formula; theory; result
homogeneous gas reaction in which RhCl₃ and SiH₂Cl₂ swap ligands to yield RhHCl₂ and SiHCl₃; ωB97X-D3(BJ); "Rh-H distance (new bond in the first product) 1.51 Å; Rh-H Mayer bond order (new bond in the first product) 0.94; Hirshfeld charge on the Rh in the first product 0.44 e; Si-Cl distance (new bond in the second product) 2.03 Å; Si-Cl Mayer bond order (new bond in the second product) 1.22; Hirshfeld charge on the Si in the second product 0.35 e"
homogeneous gas reaction in which RhHCl₂ and BH₃ swap ligands to yield RhH₂Cl and BH₂Cl; ωB97X-D3(BJ); "Rh-H distance (new bond in the first product) 1.50 Å; Rh-H Mayer bond order (new bond in the first product) 0.96; Hirshfeld charge on the Rh in the first product 0.34 e"
homogeneous gas reaction in which RhH(CO)₄ and Ga(CH₃)₃ swap ligands to yield Rh(CH₃)(CO)₄ and GaH(CH₃)₂; ωB97X-D3(BJ); "Rh-H distance (reacting bond in the first reactant) 1.58 Å; Rh-H Mayer bond order (reacting bond in the first reactant) 0.78; Hirshfeld charge on the Rh in the first reactant 0.16 e; Ga-C distance (reacting bond in the second reactant) 1.97 Å; Ga-C Mayer bond order (reacting bond in the second reactant) 1.03; Hirshfeld charge on the Ga in the second reactant 0.52 e"
gas-phase insertion pathway from RhH(CO)₄ + SiHCl to Rh(SiH₂Cl)(CO)₄; ωB97X-D3(BJ); "Rh-H distance (reacting bond in the first reactant) 1.58 Å; Rh-H Mayer bond order (reacting bond in the first reactant) 0.78; Hirshfeld charge on the Rh in the first reactant 0.16 e"